{"formula": "hexagonal La2O3", "sg": "P-3m1", "case": "Hf_{La}–Ge_{La} pair, charge +2, atom: Ge with 4 O at 1.76 to 1.81 Å, part of the defect", "xc": "HSE06 ΔSCF on r2SCAN geometries", "remark": "such values missed their lab check", "ΔEB(Ge 2p) relative to Ge_La (q = +1) [eV]": 0.02}
{"formula": "diamond-cubic Ge", "case": "C_{Ge}–Bi_{Ge} pair, at the measured lattice, charge -1, atom: Ge with 1 C at 1.98 Å and 3 Ge at 2.43 to 2.52 Å, 2.0 Å from the defect", "xc": "HSE06 ΔSCF on r2SCAN geometries", "remark": "such values missed their lab check; one k-point can split like atoms by about 0.3 eV", "Ge 2p core-level shift relative to the perfect crystal [eV]": -0.03}
{"formula": "GeO2/Ge(001)", "case": "Ge atom (bonded to 1 F at 1.73 Å, 1 O at 1.74 Å and 2 Ge at 2.43 to 2.47 Å; bonded to the added F; 0.9 Å into the Ge from the interface) at a Ge dangling bond (backed by two Ge and one O) with added F (charge 0; 0.1 Å into the Ge from the interface) in a stack", "xc": "PBEsol ΔSCF on HSE06 geometries", "remark": "atoms' shifts narrowly missed their lab check; one small model of the interface", "germanium 2p core-electron binding energy relative to its average inside the Ge with the defect absent [eV]": 0.78, "initial-state component of the Ge 2p binding-energy shift, referenced to the average peak position inside the pristine germanium [eV]": 0.12, "final-state shift ΔEFS(Ge 2p) from the mean line inside defect-free Ge [eV]": 0.66}